Simulation summary

When Cs2PoBrCl5 in I4mm, No. 107 (biaxially strained by +3% in the (100) plane) is calculated with DFT-PBEsol (remark: without LO-TO splitting), the highest optical phonon frequency at Γ is 271 cm^-1. When HfAuLi2 in F-43m, No. 216 is calculated with DFT-PBEsol, the lowest zone-center optical phonon frequency (negative if imaginary) is 125.3 cm^-1.